{"compound": "AlHfO6Sr2", "space_group": "No. 225", "method": "DFT-r2SCAN", "density of states N(E) averaged over approximately EF ± 0.2 eV [states/eV per atom]": 0.480}
{"compound": "AlBLi2Se4", "space_group": "No. 82", "method": "r2SCAN+D4", "volume [Å³ per atom]": 20.3}